Calculated properties

Hg1 Mg6 Sn1 (P4/mmm, #123), neutral mercury vacancy defect (VHg), 32-atom cell, from the pure elements
functional: r2SCAN
remark: doubtful: it includes the strain energy of another functional's geometry
formation energy: 1.58 eV

Ag2 Al1 Cu2(110) slab (I4mm, #107), 6.3 Å film
functional: PBEsol
surface energy: 1.26 J/m²